Simulation summary

Q: What does HSE06 on r²SCAN geometries give for an O atom (bonded to 4 In at 2.11 to 2.28 Å) (the lower in coupling of 2 such) in non-crystalline In-Zn oxide of metal composition In:Zn = 2:1 (sample 4, generated by quenching, no defect introduced) (remark: such values missed their lab check; a learned potential made the glass)?
A: The ¹⁷O quadrupolar coupling constant C_Q is 1.91 MHz.